Computed values

According to PBEsol ΔSCF on r2SCAN+rVV10 geometries, a surface Co atom (bonded to 9 Co, and to O and Cl of the adsorbate; 0.2 Å above the adsorbate-free surface's top heavy atom) beside intact adsorbed MoOCl4 on bare Co(0001) (coverage 1.19 per nm²) (remark: its lab check passed, but had no case like this; its calibration, in a metal, may not carry over; at best metastable, as a reacted form is lower; about the mean of a spin-split line) has a Co 2p3/2 core-level binding energy (CLBE, Fermi-level reference, aligned to one measured peak) of 778.17 eV.